DFT results

[r2SCAN] KNaCdSnS₄ in #82, Ga atom occupying a Cd lattice site, 1/4 substitution: a = 6.944 Å, unit-cell edge length c = 8.931 Å, ⟨dNN⟩ (dopant site, 4-fold coordination) = 2.303 Å, lattice volume change on a per-atom basis = 0.544 %
[r2SCAN] hexagonal lithium peroxide in #194, Bi atom occupying a Li lattice site (site 2 of 2), 1/16 substitution: a = 3.036 Å, unit-cell edge length c = 8.856 Å, ⟨dNN⟩ (dopant site, 6-fold coordination) = 2.141 Å, lattice volume change on a per-atom basis = 11.00 %
[r2SCAN] MgAgCl₃ in #162: a = 6.605 Å, unit-cell edge length c = 6.084 Å, ρ_calc = 3.446 g/cm3, mean nearest-neighbor separation = 2.496 Å, minimum distance between any two atoms = 2.492 Å
[r2SCAN] PtPd₅ in #187, Fe atom occupying a Pd lattice site (site 2 of 3), 1/45 substitution: a = 2.745 Å, unit-cell edge length c = 13.83 Å, ⟨dNN⟩ (dopant site, 12-fold coordination) = 2.731 Å, lattice volume change on a per-atom basis = -0.044 %